Calculated properties

| Compound | Symmetry | System | Theory | Remark | Result |
|---|---|---|---|---|---|
| hydroxylated α-Al$_2$O$_3$(0001) surface with 15.3 bridging OH groups per nm² | - | band of the O-C stretch of CH3 bonded to O (mixed with the bend of OH bonded to two Al and Hf; one mode per cell) at the reacting site after the step O-H* + Hf(MeCp)2Me(OMe) → O-Hf(MeCp)2(OMe)* + CH4, lateral cell size 1.4 nm² | PBEsol | not checked against measurements; the product may have lower forms; rough, from few k-points | per-cell infrared absorption intensity summed over x and y in the surface plane 56 km/mol |
| diamond cubic Si | Fd-3m | interstitial Mo, net spin 1 μB at charge +1 and 0 μB at charge 0 | HISS | - | configuration coordinate displacement ΔQ for the +1/0 transition 1.05 amu^½ Å; maximum displacement of any atom between the q = +1 and q = 0 geometries 0.08 Å |
| aqueous cleavage of the In-N bond of [In(OH)3-NH2]⁻ (a cluster model of InN in an alkali) by H2O2 (keeping its O-O bond) | - | 3 additional explicit waters, etchant concentration 1 mol/L, via initial coordination of the entering group to the metal | r2SCAN-D4/SMD//B3LYP-D4 | this method missed its lab check; includes the metal's uptake of water; the metal may hold too few waters | Gibbs free energy of the reactant complex relative to the separated reactants at 25 °C -79.7 kJ mol⁻¹; Gibbs free energy of the first transition state (In-O bond formation and 2 H transfers) relative to the separated reactants at 25 °C -69.2 kJ mol⁻¹; ΔG(separated reactants → intermediate) at 25 °C, with the bond still intact and a new ligand other than water on the metal -80.3 kJ mol⁻¹; ΔG(isolated reactants → transition state 2) for cleavage of the In–N bond at 25 °C -44.1 kJ mol⁻¹; product-complex free energy at 25 °C, referenced to the free reactants -53.8 kJ mol⁻¹ |
| gas-phase dissociative electron attachment e⁻ + ZnMe(SH) → Zn(SH) + CH3⁻ | - | - | PBE0-D3(BJ)//ωB97X-D3(BJ) | not checked against measurements | minimum energy thermochemically required for the reaction at 0 K 3.10 eV |